First-principles data

## zinc-blende BN, silicon–vacancy defect pair (Si_{B}–V_{B}), charge 0, spin 1, about Cs symmetry, nucleus: B with 4 N at 1.52 to 1.59 Å, 3.06 Å from the atom with the most spin, mean of 2 alike
DD-PBE0 on HSE06 geometries results
a_iso(¹¹B): -5.85 MHz
dipolar hyperfine coupling T of ¹¹B (A∥ = a_iso + 2T): 1.26 MHz
nuclear quadrupole coupling constant of ¹¹B: -0.49 MHz
local spin population from Voronoi analysis: -0.001 electrons